First-principles data

Nb-doped cubic SrTiO3 (Pm-3m) with 12.5% of the Ti sites substituted (2.1×10²¹ cm⁻³), non-SOC calculation, ordered array of neutral impurities, host at its undoped r2SCAN lattice constants; HSE06 on r2SCAN geometries (remark: not checked against measurements); theoretical energy gap of the pure host crystal 3.307 eV
GaN(10-10) with one NH2 on each top Ga and one H on each top N, after adsorption of 4.1 HF per nm², removal of one surface atom as GaF3(g), A = 0.99 nm² per surface cell; RPBE//r2SCAN+rVV10 (remark: not checked against measurements; an upper bound); ΔE_rem (minimum over sites found, any ligands supplied by the surface) 3.51 eV
unsupported (111) nanosheet comprising 6 cationic layers of orthorhombic Pca21-Hf0.5Zr0.5O2, polar axis c, Hf and Zr in alternate planes, with 1 × (OH⁻ added on the positive face and H⁺ added on the negative face), doped with 2 N for O and 1 O vacancy per 45 Å² cell, dopants in the outermost cation layer at the polarization's negative face; r2SCAN+rVV10 (remark: not checked against measurements; includes a lasting rearrangement of the host; sensitive to the arrangement of H; the k-mesh can miss a band edge); ionization energy (IE) of the surface toward which the polarization points 6.38 eV; IE of the P⁻ face 6.04 eV; EA of the positively polarized surface 2.60 eV; electron affinity E_vac − EC on the side with negative bound polarization charge 2.26 eV; theoretical band-gap energy (counting any surface states) 3.78 eV
non-crystalline In-Zn oxide of metal composition In:Zn = 1:1, In atom (bonded to 6 O; 3.84 Å from the defect) at interstitial H (charge -1; as H on metal; nearest metals Zn at 1.6 Å, In at 1.9 Å, Zn at 2.2 Å, In at 3.2 Å and In at 3.2 Å); HSE06 on r2SCAN geometries (remark: such values missed their lab check, which had only other elements; a learned potential made the glass; usually not the lowest form at this charge); quadrupole coupling constant C_Q of ¹¹⁵In 84 MHz
otherwise H-covered Si(110), band of the antisymmetric deformation of CH3 bonded to Ga (mixed with the antisymmetric deformation of CH3 bonded to Si; 4 modes per cell) at the reacting site after the step Ga(CH3)3(g) → Ga(CH3)2* + CH3* (at two bonded surface atoms (bare Si and bare Si)), 1.3 nm² cell; PBEsol (remark: not checked against measurements; the product may have lower forms; rough, from few k-points); in-plane IR intensity per cell (x + y) 41 km/mol
N/RuAl(110) (single adatom, bare surface); rev-vdW-DF2; distance to the closest Ru atom at the energetically most favorable site 1.86 Å; adatom z coordinate at its ground-state site, with the clean surface's topmost atom at z = 0 1.08 Å; Bader charge at the preferred adsorption site -1.11 e; abs(ms) of the adatom from Hirshfeld partitioning, lowest-energy adsorption site 0.00 μ_B
gaseous RuH(PH2)(chd)(CO)2, chd: 1,3-cyclohexadiene; ωB97X-D3(BJ) (remark: a species has a lower, rearranged form); net dipole moment 3.30 D
[Y(C10H12N2O8)(H2O)2]⁻(aq), dodecahedral, singlet, ligand bound by 2 amine N and 4 carboxyl O; ligand, in any protonation state: ethylenediaminetetraacetate; B3LYP-D4/C-PCM with no outer waters; max. harmonic vib. freq. 3833 1/cm
bare amorphous InGaZnO4, band of the antisymmetric Zn-O stretch of O bonded to Al and two Zn (one mode per cell) at the reacting site after the step AlMe2* → AlMe* + Me* (earlier: AlMe3 monomer dissociates at its bond to Me), 1.2 nm² cell; PBEsol (remark: such values missed their lab check in r2SCAN+rVV10; one small patch, and a learned potential made the glass; the product may have lower forms); band position (harmonic approximation) 475 1/cm
Ba:HfO2 in the antipolar Pbca phase, 6.25 cation% Ba, with compensating V_O on 3.12% of O sites, in-plane lattice fixed to the polar phase's (111) plane at 0% biaxial strain, most stable orientation of this phase, one Hf30Ba2O62 special quasirandom structure; LDA (remark: not checked against measurements); shortest pseudocubic lattice parameter 4.949 Å; bpc (apc ≤ bpc ≤ cpc) 5.065 Å; longest pseudocubic lattice constant 5.227 Å
a bilayer of GaSe-type GaInTe2 (Te-In-Ga-Te from the bottom) on GaSe-type GaInTe2 (Te-Ga-In-Te from the bottom) in AbbA BccB stacking, sites lettered from the bottom, anions in capitals; HSE06 on r2SCAN+rVV10 geometries (remark: not checked against measurements); theoretical band-gap energy 1.62 eV
rearranged form of bare β-Si3N4(0001), one impact of a neutral 15 eV Ar atom, incident along the normal, on a line that passes 1.78 Å from N 0.8 Å below the top and 0.46 Å from Si 1.9 Å below the top, slab at 0 K; r2SCAN molecular dynamics (remark: one trajectory, not a mean); residual kinetic energy of the retained atoms when the run ends at 203 fs 2.74 eV; increase in potential energy at the end of the 203 fs run 2.24 eV; final energy loss to the surrounding solid through damping after 203 fs 5.97 eV